Simulation summary

r2SCAN predicts that an O atom (bonded to 3 In and 1 Ga; 3.90 Å from the defect) at an O vacancy holding two H (charge 0; as two H on metals; the missing O was bonded to 1 In and 2 Ga; nearest metals Ga at 1.9 Å, Ga at 2.0 Å, In at 2.2 Å, In at 3.2 Å and Ga at 3.2 Å) in a-InGaO (In:Ga = 1:1) (remark: not checked against measurements; a learned potential made the glass; with the core hole its sign may differ) has an O 1s binding energy shift in the initial-state approximation, relative to the O mean in the pristine film of 0.14 eV and an O 1s BE shift (initial state only, same atom, defective minus pristine) of -0.02 eV. optB88-vdW//r²SCAN+rVV10 gives the reaction Si2Cl6 → SiCl3* + SiCl3* on clean W(110) surface (in-plane cell area 1.13 nm²) (remark: not checked against measurements) a reaction energy from the separated reactants to the adsorbed products of -3.84 eV. PBEsol on rescaled r²SCAN geometries gives a free-standing 0.92 nm thick (100) film of ZrN (Fm-3m) (4 atomic layers) (remark: not checked against measurements) a formation energy per atom relative to the parent bulk crystal at 0 K of 0.268 eV atom⁻¹ and a (E − E_bulk)/A at 0 K (A the nominal surface area) of 1.66 J/m^2. HISS gives oxygen vacancy with 2 incorporated hydrogen atoms near the interface of amorphous HfO₂ on amorphous InGaZn₄O₇ (a-HfO₂ side of interface 1, d = 5.4 Å) (remark: one site in one model; the defect moves or rebonds away from this site; a lower structure may be missing; not checked against measurements) a passivation energy gain relative to 2 free H atoms (positive = bound), for charge +2 both with and without the added atoms of 4.34 eV. r²SCAN-D4//ωB97X-D3(BJ) predicts that the gas-phase reaction e + NiCl(NH₂) → Ni(NH₂) + Cl⁺ + 2e (remark: not checked against measurements) has a minimum energy thermochemically required for the reaction at 0 K of 17.46 eV. HSE06 predicts that the (O(C) + O(C)) complex in 4H-SiC (P6₃mc, hexagonal) (4H polytype, charge -1, spin 1/2, on the hexagonal site of C and the hexagonal site of C, about C1 symmetry, nucleus: C with 4 Si at 1.87 to 1.94 Å, 1.94 Å from the atom with the most spin) has a smallest-magnitude principal value of the ¹³C hyperfine tensor of 31.5 MHz, a ¹³C hyperfine tensor eigenvalue with the second-largest absolute value of 31.9 MHz, a ¹³C hyperfine tensor eigenvalue with the largest absolute value of 47.1 MHz and a core-polarization contribution to the ¹³C isotropic hyperfine coupling constant of -4.80 MHz. optB88-vdW//rev-vdW-DF2 predicts that the surface reaction NH₃(ads) → NH₂(ads) + H(ads) on Cp-covered Ru(0001) (1.3 Cp nm⁻²) (slab cell with a surface area of 1.59 nm²) (remark: not checked against measurements) has a reaction energy E_rxn, non-interacting separate adsorbates of -0.23 eV. scalar-relativistic PBE0 predicts that an isolated pair of neutral Ne and Au atoms (lowest electronic state found, relative to the separate atoms) (remark: not checked against measurements) has a pair potential V(r) at r = 1.2 Å of 37.72 eV, a pair potential V(r) at r = 1.3 Å of 23.92 eV, a pair potential V(r) at r = 1.4 Å of 15.25 eV, a pair potential V(r) at r = 1.5 Å of 9.824 eV, a pair potential V(r) at r = 1.6 Å of 6.423 eV and a pair potential V(r) at r = 1.8 Å of 2.897 eV. one-shot HSE06 on r²SCAN+rVV10 orbitals and geometries predicts that an unsupported ultrathin film of rutile-phase TiO₂ (P42/mnm) consisting of 4 cation planes parallel to (110) (under +2% biaxial strain, clean surfaces) (remark: not checked against measurements; one-shot gaps come out too wide in this compound; the k-mesh can miss a band edge) has an electron affinity measured from the bulk E_C to the mean of the two surface vacuum levels of 4.17 eV. optB88-vdW//rev-vdW-DF2 predicts that Al(CH3CH(CH2)CH3)2(EtCp) adsorbed on Al/Co-terminated CoAl(110) (remark: the same calculation in rev-vdW-DF2 missed its lab check; the program warned about an electronic state) has an adsorption energy E_ads (negative = bound) of -2.92 eV and a ΔE_f (vs. Al(s), CH₄(g), H₂(g)) of 8.90 eV. HSE06 ΔSCF on r²SCAN+rVV10 geometries gives a Cl atom (in AlCl2; bonded to Al, and to Zn of the surface) of the adsorbed product of the step O-H* + AlCl3 → O-AlCl2* + HCl on hydroxylated wurtzite ZnO(0001) with a bridging OH density of 5.6 × 10¹⁴ cm⁻² (adsorption density 0.92 nm⁻²) (remark: not checked against measurements; the slab has an unscreened polarization field; the product may have lower forms) a ΔBE(Cl 2p3/2) vs. Cl bonded to Al in AlCl₃(g) of -3.75 eV. G₀W₀@r²SCAN + r²SCAN relaxation energies predicts that Siᵢ in α-BeO (remark: a lower state may be missing; not converged with the cell's size; an unsure finite-size correction; the host's gap may be too narrow; not checked against measurements) has a (2-/4-) transition level above the valence band of 8.46 eV. HSE06 predicts that Hᵢ in zinc blende InP (total magnetic moment 1 μB for q = 0 and 0 μB for q = -1, metastable configuration at q = 0) (remark: one charge is never the lowest (negative U); such barriers missed their lab check, and real ones can be far lower) has a classical e⁻ capture barrier (CCD curve crossing, q_initial = 0) of 0.11 eV, an electron capture barrier from Marcus theory (initial charge state 0) of 0.08 eV and a Marcus barrier height for hole trapping at the defect with charge -1 of 0.00 eV. PBEsol gives polar orthorhombic (Pca21) HfO2 with Gd on 12.5% of the cation sites and compensating vacancies on 3.12% of the O sites (stress-free, one quasi-random Hf28Gd4O62 cell, uniform polarization reversal with the polar and spacer layers swapping roles) (remark: not checked against measurements) a ΔE_sw (switching barrier) of 47.5 meV per formula unit, a total energy change on polarization reversal with the dopant configuration frozen of 43.8 meV per formula unit and a spontaneous polarisation along c, taken as half the switched charge of 42.3 μC cm⁻². ωB97M-V without VV10//ωB97X-D3(BJ) predicts that gaseous SiFClBrI (name: bromochlorofluoroiodosilane) has an electric dipole moment of 0.83 D. RPBE//r²SCAN+rVV10 predicts that the reaction Zr(OCH3)* + F* + Si(CH3)3(OCH3)(g) → Zr(OCH3)2* + SiF(CH3)3(g) at a top Zr atom (originally bonded to 6 F) on (-111) face of β-ZrF₄ (1.80 nm² slab cell) (remark: not checked against measurements) has an energy of reaction for ligand uptake of 0.13 eV. RPBE//rev-vdW-DF2 gives CH3N(CH2)CH2CH2N(CH3)CH3 adsorbed on Si-terminated CoSi2(111) (remark: the same calculation in rev-vdW-DF2 missed its lab check) a formation energy relative to CH₄(g), NH₃(g) and H₂(g) of 7.88 eV. HSE06//r²SCAN+rVV10 predicts that the removal of one surface atom as HfF4(g) on restructured pre-fluorinated m-HfO₂(-111) carrying F, after O-to-F exchange of 4.6 O nm⁻² at 2 F per O removed (1.31 nm² slab cell) (remark: not checked against measurements; a rebuilt layer, which a real surface needn't reach; an upper bound) has a removal energy at the easiest site found, with any ligands taken from the surface of 2.10 eV. scalar-relativistic ωB97M-V predicts that the isolated neutral Cl–La diatomic system (lowest electronic state found, relative to the separated-atom limit) (remark: not checked against measurements) has a pair potential V(r) at r = 2 Å of -2.320 eV and a pair potential V(r) at r = 2.2 Å of -4.487 eV. B3LYP-D4/C-PCM predicts that the intermediate in the aqueous cleavage of the Si-H bond of SiH-H on an edge of a ten-atom cage cut from silicon and capped with H, as on a (100) face (a cluster model of silicon) by F⁻ (3 further explicit waters, etchant at 1 mol/L, associative path; at this point: adduct) has a Si(central)–H(leaving) bond length of 1.489 Å, a d(Si–F) of the new bond of 1.991 Å and an angle between the newly formed bond and the leaving-group bond of 84 deg. harmonic transition-state theory on RPBE//rev-vdW-DF2 gives the reaction Si2Cl6* → 2 SiCl3* on Si-terminated hexagonal MoSi2(10-11) (remark: a lower path, on which other bonds change too, may exist; only an estimate, as no saddle converged; the reactant is unbound in this method, so this means little) a 200 °C forward rate constant, log10(k/s⁻¹) of -5.6, a 300 °C forward rate constant, log10(k/s⁻¹) of -2.3 and a 400 °C forward rate constant, log10(k/s⁻¹) of 0.0. LAK ΔSCF on r²SCAN geometries predicts that a Zn atom (neighbours O at 2.04, 2.12, 2.24 and 2.25 Å; H at 1.64 Å; nearest metal Ga at 2.92 Å; 1.64 Å from the defect) at interstitial H (charge -1; as H on metal; nearest metals Zn at 1.6 Å, Ga at 2.0 Å, Zn at 3.0 Å, Zn at 3.1 Å and In at 3.2 Å) in amorphous InGaZnO4 of low density (5.53 g/cm³) (remark: not checked against measurements; a learned potential made the glass; usually not the lowest form at this charge; without the cell's charged background, about 0.2 eV higher per unit of positive charge) has a ΔBE(Zn 2p) relative to the Zn mean in the defect-free film of 0.13 eV. transition-state theory on optB88-vdW//r²SCAN+rVV10 predicts that the reaction [C5H9O2]* + Mo(CO)6 → [C5H9O2]Mo(CO)5* + CO at a full inhibitor layer of pivalic acid (bound by tBuCOOH + OH* → C5H9O2* + H2O; 3.6 per nm²) on amorphous Al2O3 with 7.2 OH per nm² (1.11 nm² cell, gas at 10 Pa) (remark: not checked against measurements; one patch of a glass that a learned potential made; the slab has a lower form; with estimated vibrations) has an Arrhenius activation energy of the reaction from the adsorbed state at 250 °C of 1.78 eV, a log10 of the rate constant from the adsorbed state in s⁻¹ at 250 °C of -4.8, a log10 k_r (reverse reaction, k_r in s⁻¹) at 250 °C of 8.9 and a log10 of the reactive sticking coefficient at 250 °C of -17.6. optB88-vdW//rev-vdW-DF2 predicts that Al(CH₃)* + H* → Al* + CH₄* on the Rh(111) surface (remark: this method puts whole depositions too far uphill) has a reaction energy E_rxn, non-interacting separate adsorbates of 0.55 eV. PBEsol ΔSCF on r²SCAN+rVV10 geometries predicts that an N atom (in C6H18N3Si; bonded to 2 C and Si; accepting an H bond from O) of the adsorbed product of the step O-H* + SiH(NMe2)3 → O-Si(NMe2)3* + H2 on α-cristobalite SiO2(101) with 4.9 single silanols per nm² (coverage 0.61 per nm²) (remark: not checked against measurements; the product may have lower forms) has an E_B(N 1s) − E_B(N 1s, N bonded to 2 C and Si in gas-phase SiH(NMe2)3) of 0.56 eV. HSE06 (relaxed in HSE06) predicts that F on O's site in amorphous In2O3 (at an O site originally bonded to In at 2.12 Å, In at 2.12 Å, In at 2.18 Å, In at 2.25 Å, Fermi level at the conduction band minimum, against ½F2 and ½O2) (remark: a learned potential made the glass; not checked against measurements; one site in one model) has a defect formation energy, q = +1 of -1.16 eV. HSEsol gives the (V(Ge) + V(Si)) complex in zinc blende Si₀.₅Ge₀.₅ (F-43m, cubic) (ordered alloy, ground-state structure in each charge state) (remark: the spin is unsure; not checked against measurements) a (-/2-) double acceptor level above the valence band of 0.67 eV, a shift per unit pressure of the (-1/-2) defect level measured from the valence band edge, E_T − E_V of 40 meV/GPa and a pressure derivative of the (-1/-2) level depth below the conduction-band minimum of -57 meV/GPa. scalar-relativistic r²SCAN gives the isolated neutral Mn–Rb diatomic system (lowest electronic state found, interaction energy divided by the bare nuclear Coulomb repulsion) (remark: not checked against measurements) a screening function Φ(R = 1.2 Å) of 0.00447, a screening function Φ(R = 1.3 Å) of 0.00323, a screening function Φ(R = 1.4 Å) of 0.00233, a screening function Φ(R = 1.5 Å) of 0.00171, a screening function Φ(R = 1.6 Å) of 0.00127 and a screening function Φ(R = 1.8 Å) of 0.000724. r2SCAN predicts that the substitutional-interstitial Ta-H pair (Ta on the Cu site) in Cu (Fm-3m, cubic) (supercell of 108 sites, pair distance 1.98 Å, 4 shared host neighbours, H with 5 neighbouring Cu) has a relaxation volume difference ΔΩ_rel (pair minus sum of isolated defects) of 0.5 Å³, a greatest distance moved by a host atom of 0.10 Å, a net Bader charge of tantalum of 1.18 e, a minimum Ta-Cu distance of 2.57 Å, a distance of the tantalum atom from its nominal lattice position of 0.06 Å and a net Bader charge of hydrogen of -0.36 e. HSE06 gives an added N atom (bonded to 4 Al at 1.80 to 1.99 Å; 5.3 Å into the amorphous Al2O3 from the interface) at an O vacancy with added N (charge -1; 5.3 Å into the amorphous Al2O3 from the interface) in a stack of a-Al₂O₃ on a-In₃GaZn₂O₈ (remark: one small model of the interface) a nitrogen partial atomic charge (IAO scheme, ground state) of -1.16 e. HSE06 predicts that an N vacancy in the near-interface region of a SiO₂/Si₃N₄ heterostructure (interface 1, depth 3.1 Å into a-Si₃N₄, 3 silicon neighbors) (remark: one site in one model) has a total spin magnetic moment (q = -4) of 1 Bohr magnetons, a d(Si–Si), shortest across the vacancy in the -4 charge state of 3.18 Å and a largest Hirshfeld-projected spin on any one atom, an Si atom, charge state -4 of 0.39 Bohr magnetons. transition-state theory on HSE06-D3(BJ)//r²SCAN+rVV10 gives the etch step (*Si)3SiH + HF(g) + NH3(g) → (*Si)3SiF + H2(g) + NH3(g) (HF replacing H, with NH3 as the proton's relay) on H-terminated Si(111) with one H per top-layer Si atom (1.15 nm² slab cell) (remark: r2SCAN+rVV10 missed its lab check on barriers) a log10(k/s⁻¹) from the adsorbed state at 25 °C of -2.9, a log10(k/s⁻¹) from the adsorbed state at 250 °C of 3.0 and a log10(k/s⁻¹) from the adsorbed state at 600 °C of 6.1.